At the GGA-PBEsol level, the (11-20) surface of Ta2Nb2C3 in R3m (4.7 Å film) shows a WF of 3.93 eV.

According to PBE+D3(BJ), the point defect As_Se (site 2 of 3) in Mo2V2S5Se3 in P3m1, No. 156 (dopant: As, 11.1%) has a cell parameter a of 3.201 angstrom, a lattice parameter c of 23.90 angstrom, a doped-site bond distance d_avg, averaged over the 3 nearest neighbours of 2.545 angstrom and a relative change in volume per atom of -0.981 %.

According to r²SCAN, Pb substituting for Fe in rhombohedral BiFeO3 in R3c (1 in 6) has a total magnetization of the cell of 4 Bohr magnetons and a max. atomic spin moment m_s of 3.968 Bohr magnetons.

At the MACE-MPA-0 (machine-learned potential) level, Ba2SnPbHf4O12 in Pmm2, No. 25 (remark: doubtful: the cell and its end members may not have kept one structure) shows a BaPbHf2O6–BaSnHf2O6 mixing energy (Amm2 endmembers as reference) of -1.175 meV per atom.